DFT results

1. Sn$_2$AgPd$_2$ in P-3m1: r²SCAN minimum optical phonon frequency ω$_{min}$ at the Γ point (imaginary modes negative) 79.19 cm^-1